Calculated properties

Mo on Si's site in 4H-SiC (space group P63mc) (on the quasi-cubic site of Si, net spin 1 μB at charge +1 and 2 μB at charge 0) was studied in HISS + one-dimensional multiphonon theory with HSE06 coupling (remark: from an extrapolated curve; other routes probably dominate; such values missed their lab check badly, and real capture can be far faster), where its direct multiphonon-emission cross section for valence-band hole capture at room temperature, q = 0 equals 1.7e-19 cm².

Within DD-r2SCAN + one-dimensional multiphonon theory with HSE06 coupling, Cd on Hf's site in monoclinic HfO2 (space group P21/c) (net spin 1 μB at charge -1 and 0 μB at charge -2) (remark: one charge is never the lowest (negative U); the host also self-traps holes; from an extrapolated curve; other routes probably dominate; such values missed their lab check badly, and real capture can be far faster) is found to have a direct multiphonon-emission cross section for valence-band hole capture at room temperature, q = -2 of 2.9e-16 cm².